Computed values

Within r2SCAN+rVV10, MgSi20As24 in C2/m is found to have a heat of formation of -0.10 eV/atom.
Within a learned potential, on a structure that the potential relaxed and DFT didn't, HfOS in P4/nmm, #129 is found to have a volume of the MLFF-optimized structure without DFT optimization of 13.30 A^3/atom, an energy of formation ΔEf from a machine-learned interatomic potential at the geometry optimized with that potential rather than DFT of -2.856 eV/atom and an energy relative to competing phases from a machine-learning potential, on a geometry optimized with the potential but not with DFT of 18 meV per atom.
Within r²SCAN, Pd5Hg2Sb in P4/mmm, #123 is found to have a density of 13.00 g/cm^3, an energy above the lowest-energy combination of other phases of 42 meV per atom, a cohesive energy per atom of 3.28 eV/atom and an electronic density of states at the Fermi level N(EF) of 0.44 per eV per atom.
A neutral N vacancy in Cr2GeN in Cmcm, #63 was studied in r²SCAN, where its M_tot(with vacancy) − M_tot(pristine) equals 0.00 μB.
Within r²SCAN, Cr8AlGe2C4 in P-6m2 is found to have a density of 6.04 g/cm^3, an energy above the lowest-energy combination of other phases of 84 meV per atom, a cohesive energy per atom of 4.63 eV/atom and an electronic density of states at the Fermi level N(EF) of 0.32 per eV per atom.
Within r²SCAN, ScAu2In in Fm-3m, #225 is found to have a shear modulus G of 27 GPa and an E of 75 GPa.
Within band alignment in G0W0 (on r2SCAN's bands), the RbKLi2O2 (010) surface in Pcca, #54 is found to have an IP (G0W0, most stable surface) of 3.17 eV and a G0W0 electron affinity of -1.99 eV.
Li3Sn7Te10 in P4/mmm, #123 was studied in r²SCAN, where its total magnetic moment per atom equals 0.00 μ_B/atom.
Within DD-r2SCANH, Ca4H5(NH)(NH2) in C2/m, #12 is found to have a calculated electronic band gap of 4.49 eV.
TaMnGa4Al2 in P-4m2, #115 was studied in r²SCAN, where its B0 equals 110 GPa.
The (11-26) surface of PdHfTi2S6 in R-3 was studied in r²SCAN, where its surface energy equals 0.50 J m⁻².
Within r²SCAN, Ni2Cu2Be3Si in Pn-3m, #224 is found to have a B0 of 184 GPa.